crystal & space group & functional & remark & formation energy per atom [eV per atom] & lab value \\
\hline
cubic V$_4$W$_4$SnSi$_3$ & No. 215 & DFT-PBE & - & 0.6 & - \\
rhombohedral CoF$_3$ & No. 167 & DFT (r2SCAN) & doubtful: it includes the strain energy of another functional's geometry & -2.1 & formation enthalpy -790 kJ/mol (298 K) \\
Na2NiO2 & Immm & DFT (r2SCAN) & doubtful: it includes the strain energy of another functional's geometry & -1.4 & - \\
InTiO3 & Pm-3m & DFT-PBE & - & -2.1 & - \\
ordered MoS$_{0.25}$Se$_{0.25}$Te$_{1.5}$ & P3m1 & DFT (LDA) & - & -0.4 & - \\
Pb6PAs3 & R-3m & DFT-PBEsol & - & 0.2 & - \\
rhombohedral Cd$_5$SSe$_2$Te$_2$ & No. 160 & revPBE & - & -0.5 & - \\
trigonal SnMoSSe$_3$ & No. 156 & PBE+D3(BJ) & - & -0.4 & - \\